Calculated properties

When vanadium incorporated on the Zn sublattice (site 2 of 4) in ordered Cd₀.₃₇₅Hg₀.₁₂₅Zn₀.₅Te (R3m) (on 1 of 12 sublattice sites) is calculated with r²SCAN, the substitution energy E_sub is 0.76 eV.
We ran r²SCAN on Ti12AgIn3 (P4/mmm) and found that its unit-cell parameter a is 4.134 Å and its unit-cell edge length c is 16.54 Å.
We ran r²SCAN on the (111) surface of WIr3 (Pm-3m) (4.5 Å film) and found that its electronic density of states near the Fermi level (within about 0.2 eV) is 1.107 states/eV per atom.
When the (001) surface of TlCdBr3 (Pnma) (15.2 Å film) is calculated with HISS (remark: doubtful: it includes the strain energy of another functional's geometry), the surface energy is 0.08 J/m².
When a neutral N vacancy (site 4 of 5) in Hf3Zr3CN5 (Pmm2) (24-atom cell, from the pure elements) is calculated with r2SCAN+rVV10 (remark: doubtful: it includes the strain energy of another functional's geometry), the defect formation enthalpy ΔHf is 3.96 eV.
We ran rVV10 on a two-dimensional structure of CoMn₂O₆ (P3̄1m) (2-layer slab) and found that its magnetic moment per atom is 0.73 μB/atom.
When Y substituting for W in WAs2 (C2/m) (1 in 12) is calculated with GGA-PBEsol, the electronic density of states near the Fermi level (within about 0.4 eV) is 0.397 states/eV per atom.
When BiGaZn (F4̄3m) is calculated with HSE, the calculated energy separation between the highest filled and lowest empty states is 0.016 eV.
When the (112̄0) surface plane of NiAs-type CoSb (thickness t = 9.6 Å) is calculated with HISS, the WF is 5.15 eV.
We ran r²SCAN on Ni₂HfTe₃ (C2/m) and found that its V/N is 23.3 Å³/atom.
We ran PET-OMat-S (machine-learned potential) on PtAu3Pd2Cu6 (I4mm) and found that its V/N is 14.2 Å³/atom.
We ran HSE on a neutral Au-on-Ni antisite (next to 1 Au, 7 In and 3 Ni) in In₂AuNiPd (P3m1) (30-atom host supercell) and found that its electronic density of states near the Fermi level (within about 0.4 eV) is 0.339 states/eV per atom.
When the neutral Ba self-interstitial in Pd₃Ba₄ (I4̄3d) (28-atom host supercell) is calculated with HISS, the electronic density of states near the Fermi level (within about 0.4 eV) is 0.506 states/eV per atom.
When the (100) surface plane of Bi₃La₇N₂ (Cmmm) (thickness t = 7.7 Å) is calculated with GGA-PBEsol, the WF is 2.73 eV.
When IrMn₃Hf₄ (Pmmm) is calculated with GGA-PBEsol, the speed of sound (longitudinal, polycrystalline) is 4.526 km s⁻¹, the transverse acoustic velocity vT in polycrystalline form is 2.341 km s⁻¹ and the elastic Debye temperature θD is 311.8 K.
We ran GGA-PBEsol on a slab cut parallel to the (001) plane of InAg₂ (film thickness ca. 12 Å, {0001} surface in the underlying hexagonal setting, Au substitution at the outermost In positions) and found that its WF is 4.82 eV.